DFT results

TmY₇Ac₈O₂₄ (space group P1)
functional: r²SCAN
bulk modulus K: 131 GPa

Nb₈MoC₉ (space group I4/mmm)
functional: r²SCAN
density ρ: 7.83 g/cc
signed distance to the hull of all other phases (positive above): 40 meV/atom
cohesive energy of the solid: 7.53 eV/atom
electronic DOS g(EF): 0.32 per eV per atom